## BeZnS2 in Cm
GGA-PBEsol results
bulk modulus B_0: 87 GPa

## CdHg3Zn2S6 in P3m1
PET-MAD-S 1.6 (machine-learned potential) results
bulk modulus B_0: 61 GPa

## CdB2O4 (cadmium metaborate) in Cccm, under uniaxial strain of +0.8% in the [100] direction
GGA-PBEsol results
E(ε) − E(0): 0.831 meV/atom
uniaxial stress (tension positive): 3.560 GPa

## IrCuSn4 in P4/mmm
GGA-PBEsol results
frequency of the lowest Γ-point optical mode (negative values denote imaginary frequencies): 71.83 cm-1
phonon contribution to the basal-plane electrical resistivity at room temperature: 19.19 μΩ cm
ρ_ph(300 K) along c: 13.82 μΩ cm
dimensionless electron–phonon coupling λ_el-ph: 0.371
300 K electron mean free path: 10.12 nm

## Ba2Zn3 in P-3m1
r²SCAN results
bulk resistivity at room temperature: 60.9 μΩ cm

## Ba2AlTaO6 (barium aluminum tantalate) in Fm-3m, under an applied pressure of 15 GPa
GGA-PBEsol results
frequency of the lowest Γ-point optical mode (negative values denote imaginary frequencies): 152.4 cm-1
average κ_L at room temperature: 16.21 W m-1 K-1
average lattice thermal conductivity of the isotopically pure crystal at room temperature: 16.31 W m-1 K-1

## CaSnO3 (calcium tin oxide) in R-3
HSE results
formation energy: -2.30 eV/atom

## MgGa2Se3Te in P1, +1.5% uniaxial strain along [010]
SCAN+rVV10 results
atomic volume: 27.0 A^3/atom

## Pt7Ni2 in P-31m, (11-20) in-plane biaxial strain of +0.8%
r²SCAN results
atomic volume: 14.7 A^3/atom

## FeNiP in P-62m
SevenNet-0 (machine-learned potential) results
atomic volume: 10.9 A^3/atom

## K2PtC2 in P-3m1
PET-OMAD-S (machine-learned potential) results
formation energy: -0.03 eV/atom

## MgHgTe2 in P-4m2, +0.5% biaxial strain in the (001) plane
BLYP results
computed E_gap: 0.52 eV

## CsKTiF6 in P312
r²SCAN results
atomic volume: 21.7 A^3/atom

## Hg3PbS3Te in Pmn2_1
HSE results
average electron effective mass: 0.32 m_e

## zinc-blende GaAs in F-43m
GGA-PBEsol results
average κ_L at room temperature: 36.87 W m-1 K-1
average lattice thermal conductivity of the isotopically pure crystal at room temperature: 37.63 W m-1 K-1
observed: thermal conductivity = 0.46 W/(cm K) (high resistivity)

## NaLiCdO2 in P3m1, (11-20) in-plane biaxial strain of -3%
AM05 results
atomic volume: 12.2 A^3/atom

## Zr3BC3 in P4/mmm
PET-OMAD-S (machine-learned potential) results
atomic volume: 12.0 A^3/atom

## Y2Co3RuP4 in C222
HSE results
magnetization M: 0.25 μ_B/atom

## LaIn2Al in P4/mmm
HSE results
elastic stiffness constant C33: 102.7 GPa
elastic stiffness constant C44: 36.17 GPa
ν_VRH: 0.240
aggregate compressional wave velocity V_P: 4.043 km s⁻¹
polycrystalline shear wave velocity: 2.364 km s⁻¹
θ_D^el: 265.8 K

## ZrTa3Nb4 in P4/mmm
r²SCAN results
atomic volume: 18.5 A^3/atom

## TaMoIr10 in C2/m
SevenNet-0 (machine-learned potential) results
atomic volume: 14.9 A^3/atom

## Mg4RhCu in P4/mmm
DFT-LDA results
density of electronic states g(E) within roughly 0.2 eV on either side of the Fermi level: 0.280 states/eV per atom

## ordered Ag2ZnSiSe1.5S2.5 in P1
r²SCAN results
static relative permittivity: 8.9

## NiY2SiO6 in R-3
PBEsol+SOC results
maximum site-projected spin moment: 1.539 μ_B
magnitude of the largest atomic orbital magnetic moment: 0.136 μ_B

## InAl2N3 in P3m1, under uniaxial strain of +1% in the [0001] direction
WC results
E(ε) − E(0): 1.214 meV/atom
uniaxial stress (tension positive): 3.399 GPa

## CaFe2Si2 in I4/mmm
GGA-PBEsol results
remark: without LO-TO splitting
highest phonon wavenumber at q = 0 (without LO–TO splitting): 413 cm-1

## ordered In0.4Ga0.6P0.8Sb0.2 in R3m, (0001) in-plane biaxial strain of -0.8%
SOGGA results
frequency of the lowest Γ-point optical mode (negative values denote imaginary frequencies): 36.27 cm-1

## ordered Rb2NaAs0.5P0.5 in P-6m2
PET-OMat-S+D3(BJ) (machine-learned potential) results
bulk modulus B_0: 15 GPa

## W2PtAg in Amm2
vdW-DF3-opt2 results
remark: doubtful: it includes the strain energy of another functional's geometry
formation energy: 0.33 eV/atom

## Sr2RuGa in R3m
r²SCAN results
remark: without LO-TO splitting
highest phonon wavenumber at q = 0 (without LO–TO splitting): 246 cm-1

## FeCoNi2 in P4/mmm
GGA-PBEsol results
frequency of the lowest Γ-point optical mode (negative values denote imaginary frequencies): 202.3 cm-1

## Zn2CdHgS4 in P-42m
HSE results
formation energy: -0.73 eV/atom